We ran HSE06 on v_O–v_O in HfZrO4 (hafnium zirconate) [Pc, no. 7] (polar orthorhombic phase, Hf and Zr in alternate (001) planes, charge -1, spin 1/2, on the O site with 2 Hf and 2 Zr at a mean 2.19 Å and the O site with 2 Hf and 2 Zr at a mean 2.19 Å, about C1 symmetry, nucleus: Zr with 5 O at 2.12 to 2.28 Å, with the most spin) (remark: this charge is never the stable one) and found that its net spin on the atom (in its Voronoi cell) is 0.390 electrons, its net s spin on the atom (in its PAW sphere) is 0.026 electrons, its net p spin on the atom (in its PAW sphere) is 0.001 electrons, its net d spin on the atom (in its PAW sphere) is 0.227 electrons and its net f spin on the atom (in its PAW sphere) is 0.001 electrons.

When the reaction Rh(cod)* + O* → Rh* + cyclo[CH(O)CH2CH2CHCHCH2CH2CH]* on Rh(211) (cod: 1,5-cyclooctadiene) is calculated with r2SCAN+rVV10//rev-vdW-DF2 (remark: this method puts whole depositions too far uphill; the slab's lower magnetic state isn't used), the reaction energy (each species adsorbed separately) is 0.92 eV.

We ran DD-PBE0 on HSE06 geometries on a vacancy of O next to a vacancy of O in monoclinic HfO2 [P21/c] (charge +1, spin 1/2, on the O site with 4 Hf at a mean 2.20 Å and the O site with 3 Hf at a mean 2.08 Å, about C1 symmetry, nucleus: Hf with 6 O at 2.03 to 2.22 Å, with the most spin) (remark: hardly checked against measurements for such a metal; the orbital term is left out, and may be large; the isotropic part lacks core polarization) and found that its isotropic ¹⁷⁷Hf hyperfine coupling a is 118 MHz and its axial ¹⁷⁷Hf hyperfine coupling b (A∥ = a + 2b) is 11.0 MHz.

We ran optB88-vdW//rev-vdW-DF2 on the reaction 7/4 CoSi2(s) + SiH3N(CH3)2(g) → 1/4 Si3N4(s) + 7/4 CoSi(s) + 2 SiC(s) + 9/2 H2(g) (remark: not checked against measurements) and found that its electronic reaction energy is -1.97 eV, its reaction free energy with each gas at 1 bar (200 °C) is -4.19 eV, its reaction free energy with each gas at 1 bar (300 °C) is -4.51 eV and its reaction free energy with each gas at 1 bar (400 °C) is -4.83 eV.

When bis(cyclopentadienyl)ruthenium adsorbed on a full inhibitor layer of (dimethylamino)trimethylsilane (bound by SiMe3(NMe2) → SiC5H14N* + ½ H2; 1.9 per nm²), less one molecule per cell, on clean (0001) surface of ruthenium (1.57 nm² cell) is calculated with transition-state theory on r2SCAN+rVV10 (remark: not checked against measurements; with estimated vibrations), the Arrhenius activation energy of molecular desorption (250 °C) is 1.13 eV, the log10 of the prefactor of molecular desorption in s⁻¹ (250 °C) is 17.3, the log10 of the rate constant of molecular desorption in s⁻¹ (150 °C) is 3.9, the log10 of the rate constant of molecular desorption in s⁻¹ (250 °C) is 6.5 and the log10 of the rate constant of molecular desorption in s⁻¹ (350 °C) is 8.2.

When a Si dangling bond back-bonded to three C atoms near the interface of SiO2 on the polar faces of 4H-SiC (model 2) (0.7 Å into the 4H-SiC from interface 1, the Si face, (0001), of 4H-SiC against SiO2, total charge 0, reaction: Si• + H2 → Si-H + H) is calculated with r2SCAN (remark: one path at one site in one model; the end is hardly a minimum; only H's modes are counted; the same calculation in HSE06 missed its lab check), the zero-point correction to the forward barrier (with hydrogen) is -0.148 eV, the zero-point correction to the forward barrier (with deuterium) is -0.104 eV, the zero-point correction to the reverse barrier (with hydrogen) is -0.039 eV, the zero-point correction to the reverse barrier (with deuterium) is -0.028 eV, the zero-point correction to the reaction energy (with hydrogen) is -0.108 eV and the zero-point correction to the reaction energy (with deuterium) is -0.077 eV.

When a complex of added H and an O dangling bond (two Hf nearest neighbors) in the vicinity of the a-HfO2/single-layer WSe2 interface (1.2 Å into the amorphous HfO2 from interface 2) is calculated with HSE06+D3(BJ) (remark: one site in one model; a lower structure may be missing; not checked against measurements), the binding energy (positive if bound) relative to interstitial H 5.3 Å into the amorphous HfO2 (Fermi level at the VBM of monolayer WSe2) is 1.56 eV, the binding energy (positive if bound) relative to interstitial H 5.3 Å into the amorphous HfO2 (Fermi level at mid-gap of monolayer WSe2) is 1.56 eV and the binding energy (positive if bound) relative to interstitial H 5.3 Å into the amorphous HfO2 (Fermi level at the CBM of monolayer WSe2) is 1.13 eV.

When the reaction RuO3(OH)* + H2 → RuHO3* + H2O on hydroxylated monoclinic ZrO2(-111), with 4.5 bridging OH per nm², carrying the product of O-H* + RuO4 → O-RuO3(OH)* (1.33 nm² cell) is calculated with HSE06-D3(BJ)//r2SCAN+rVV10 (remark: not checked against measurements), the activation barrier (from the adsorbed state) is 1.03 eV, the transition-state energy (relative to the separated reactants) is 0.91 eV, the reaction energy (from the separated reactants to the adsorbed products) is -0.19 eV, the reaction energy (from the separated reactants to the separated products) is 0.63 eV, the reaction energy (from the separated reactants to the separated products, with the surface annealed) is 0.08 eV and the desorption energy of the gaseous product is 0.82 eV.

When (111) cleavage through a layer of substitutional La on Cu sites in Cu (copper) [Fm-3m, no. 225] (4.52 La per nm² or 1 per 4 primitive cells of the plane, neutral cell, cut between atomic planes 2.06 Å apart) is calculated with PBEsol on rescaled r2SCAN geometries (remark: not checked against measurements; the guests by themselves already part the crystal), the relaxed work of separation (both faces together) is 1.522 J/m².

We ran PBEsol on an N vacancy in an a-HfO2 stack contacted on both sides by TaN(001) electrodes (4.5 Å inside the electrode from interface 1, at a site bonded to 6 Ta, 8.0×10¹³ per cm²) (remark: one site in one model; only its sign was checked against measurements) and found that its shift of the electron barrier (positive if the effective work function rises) is 0.00 eV.

When an isolated system of one neutral gallium atom and one neutral gold atom (lowest electronic state found, positive if the Au end is positive) is calculated with scalar-relativistic r2SCAN, the dipole moment (1.4 Å apart) is -0.41 D, the dipole moment (1.5 Å apart) is -0.25 D, the dipole moment (1.6 Å apart) is -0.18 D, the dipole moment (1.8 Å apart) is -0.25 D, the dipole moment (2 Å apart) is -0.57 D and the dipole moment (2.2 Å apart) is -1.10 D.

We ran HSE06 on Zn_Si–Fe_i in diamond cubic elemental silicon [Fd-3m, no. 227] (charge -1, spin 3/2, about C3v symmetry, nucleus: Si with 4 Si at 2.35 to 2.39 Å and 1 Fe at 2.80 Å, 2.8 Å from the atom with the most spin, mean of 3 alike) (remark: the isotropic part lacks core polarization) and found that its principal ²⁹Si hyperfine value (smallest in size) is -4.80 MHz, its principal ²⁹Si hyperfine value (middle in size) is -6.89 MHz and its principal ²⁹Si hyperfine value (largest in size) is -7.81 MHz.

We ran rev-vdW-DF2 on surface-bound AlH3 on aluminum-terminated θ-CuAl2(001) (remark: this method missed its lab check on binding energies) and found that its harmonic free energy of adsorption at 10 Pa (200 °C) is -0.70 eV, its harmonic free energy of adsorption at 10 Pa (300 °C) is -0.44 eV and its harmonic free energy of adsorption at 10 Pa (400 °C) is -0.19 eV.

We ran PBE0-D3(BJ)//ωB97X-D3(BJ) on the H⁻ + CHF2⁺ ion-pair channel of gas-phase CH2F2 under electron impact (remark: not checked against measurements) and found that its thermochemical threshold energy at 0 K is 12.32 eV.

We ran r2SCAN on m-phase ZrO2 (P21/c) containing yttrium at 12.5% and niobium at 12.5% of all cations (stress-free, one quasi-random Zr24Y4Nb4O64 cell) and found that its mean static permittivity (at fixed strain) is 21.5, its lowest principal static permittivity (at fixed strain) is 17.3, its middle principal static permittivity (at fixed strain) is 22.6 and its highest principal static permittivity (at fixed strain) is 24.8.

We ran ωB97M-V//ωB97X-D3(BJ) on the gas-phase dissociation CF3CH=CHF⁻ → CHFCHCF2⁻ + F (parent molecule: (E)-1,3,3,3-tetrafluoropropene) (remark: not checked against measurements; the ion is at best metastable) and found that its dissociation energy at 0 K is 3.75 eV.

When vacancy-compensated Y-doped Pca2₁ HfO2, Y on 6.25% of cation sites and vacancies on 1.56% of O sites ((111) film at -1% biaxial strain, one quasi-random Hf30Y2O63 cell) is calculated with r2SCAN+rVV10 (remark: not checked against measurements), the mean static permittivity (at fixed strain) is 20.4, the static permittivity normal to the film (at fixed strain) is 20.8, the mean optical permittivity is 4.67, the static permittivity along the long axis a (at fixed strain) is 18.1, the static permittivity along b (at fixed strain) is 21.6 and the static permittivity along the polar axis c (at fixed strain) is 21.4.

We ran ωB97M-V/SMD//B3LYP-D4 with 12 explicit outer waters on the ligand substitution [Cu(H2O)6]²⁺ + NH3 ⇄ [Cu(NH3)(H2O)4]²⁺ + 2 H2O in aqueous medium (remark: this method missed its lab check; the method's mean absolute error on like measurements is 1.8 log units) and found that its log10 of the binding constant at 25 °C is 7.1 and its standard Gibbs energy of reaction at 25 °C is -40.5 kJ/mol.

We ran r2SCAN-D4//ωB97X-D3(BJ) on the gas-phase dissociative ionization e⁻ + C6H6 → Ph⁺ + H + 2 e⁻ (parent molecule: benzene) and found that its thermochemical threshold energy at 0 K is 12.80 eV.

We ran PBEsol on Ti_Ag–v_Ag in fcc metallic silver (in the lowest form on its migration path) (remark: a rival form or path lies close; this method missed its lab check) and found that its isotropic principal value of the elastic dipole (positive if it expands the crystal) is -4.2 eV.

We ran r2SCAN+rVV10 on the reaction Ru(C6H6)(chd) → Ru(C6H6)* + chd (Ru(C6H6)(chd) = (benzene)(1,3-cyclohexadiene)ruthenium) on OH-terminated a-WO3 (4.1 OH/nm²) as a model for tungsten native oxide (1.46 nm² cell) (remark: this method missed its lab check on barriers; a lower path may exist; from a constrained structure, not a true saddle; its electronic state is in doubt; may be too low, as electrons probably enter the slab's coarsely sampled conduction band; one patch of a glass that a learned potential made) and found that its activation barrier (from the adsorbed state) is 1.67 eV and its transition-state energy (relative to the separated reactants) is 0.68 eV.

When the reaction Al(NMe2)* + 2 F* → Al vacancy + AlF2(NMe2)(g) at a top Al atom (originally bonded to 2 O and 2 F) on amorphous-phase Al2O3, θ(F) = 7.2 nm⁻² (1.11 nm² cell) is calculated with HSE06-D3(BJ)//r2SCAN+rVV10 (remark: not checked against measurements; one patch of a glass that a learned potential made; the surface is metastable, as it has a lower form), the desorption energy of the etch product is 3.17 eV.

When ZrO2:Ce (6.25 cat%) in the monoclinic P21/c phase (clamped to the polar phase's (001) plane at +2% biaxial strain, in its own lowest orientation, one quasi-random Zr30Ce2O64 cell) is calculated with r2SCAN+rVV10, the effective coordination number of Ce is 6.7, the mean bond length of Ce is 2.250 Å, the effective coordination number of Zr is 6.7, the mean bond length of Zr is 2.143 Å, the effective coordination number of O is 3.4 and the mean bond length of O is 2.150 Å.

We ran PBE0-D3(BJ)//ωB97X-D3(BJ) on the gas-phase DEA channel P(OH)2 + e⁻ → P(OH)⁻ + OH (remark: not checked against measurements) and found that its thermochemical threshold energy at 0 K is 3.46 eV.